Calculated properties

crystal & space group & case & method & remark & result \\
\hline
InAl7As5Sb3 & R3m & - & DFT-LDA & - & calculated band gap 0.42 eV \\
ZrIrCu & Cmcm & at 5 GPa & DFT (PBEsol) & without LO-TO splitting & top optical phonon 250 cm-1 \\
MgYZn4 & Immm & - & r2SCAN meta-GGA & - & density 5.597 g/cm³; mean distance to the nearest neighbour 2.678 Å; lattice constant a 4.422 Å; lattice constant b 6.675 Å; lattice constant c 7.533 Å; mean distance from the Mg site to its 12 nearest neighbours 3.036 Å \\
NiAs-type ScTe & P6_3/mmc & - & TPSS & - & density of states within about 0.2 eV of the Fermi level 0.812 states/eV per atom \\
VCu2 & Cmcm & keeping the VAu2 lattice & HSEsol & - & net moment 0.00 μB/atom \\
SnPtSe4 & Imma & - & PET-OMAD-S (machine-learned potential) & - & volume 24.8 Å³/atom \\
Rh2GeSb & Pmc2_1 & - & optB86b-vdW & - & density of states within about 0.2 eV of the Fermi level 0.189 states/eV per atom \\
Cd3Hg2Se2Te3 & R3m & - & DFT (PBEsol) & - & lowest optical phonon at the zone centre (negative if imaginary) 16.81 cm⁻¹ \\
BaPt3Ag2 & P6/mmm & - & DFT-LDA & doubtful: it includes the strain energy of another functional's geometry & energy of formation -0.35 eV/atom \\
La2Ge2S3OCl2 & Pm & - & HSE06 hybrid DFT & - & calculated band gap 1.73 eV \\
SrLa3Al8 & P3m1 & - & DFT (PBEsol) & - & density of states within about 0.4 eV of the Fermi level 0.605 states/eV per atom; shear modulus (Hill average) 38.52 GPa; Young's modulus (Hill average) 96.60 GPa; elastic constant C11 128.5 GPa; elastic constant C12 32.39 GPa; elastic constant C13 45.03 GPa \\
PtPdAgIn & Pmmm & - & HSEsol & - & density of states within about 0.2 eV of the Fermi level 0.175 states/eV per atom; mean Fermi velocity 7.128 10⁵ m/s \\